Calculated properties

Task: estimate the DD-r²SCAN result for Ge on Si's site next to interstitial Fe in diamond cubic Si (Fd-3m) (net spin 3 μB at charge +1 and 2 μB at charge 0) (remark: the pair isn't bound at some charges).
Answer: configuration coordinate displacement ΔQ for the +1/0 transition 1.10 amu^½ Å and peak atomic displacement for the +1/0 charge-state pair 0.10 Å

Task: estimate the DFT (r2SCAN) result for a Pt interstitial defect (Pt_{i}) in alpha-aluminum oxide (net spin 1 μB at charge -1 and 0 μB at charge -2, in a metastable form at charge -2) (remark: one charge is never the lowest (negative U)).
Answer: configuration coordinate displacement ΔQ for the -1/-2 transition 3.79 amu^½ Å and peak atomic displacement for the -1/-2 charge-state pair 0.47 Å